Calculations on LiAg$_2$Br$_3$ (Cmmm, No. 65) with PBEsol yield a mean electron mass of 0.21 m_e.

Calculations on NaLiVBiO$_6$ (R3, No. 146) with PBEsol (remark: doubtful) yield a mean electron mass of 0.60 m_e.

Calculations on ordered Al$_{0.2}$In$_{0.4}$Ga$_{0.4}$P (I-4m2, No. 119) with PBE yield a mean electron mass of 0.10 m_e.

With r²SCAN+D3(BJ), we obtain for a 2D slab of PbF$_4$ (I4/mmm, No. 139) (2-layer slab) a mean electron mass of 0.84 m_e.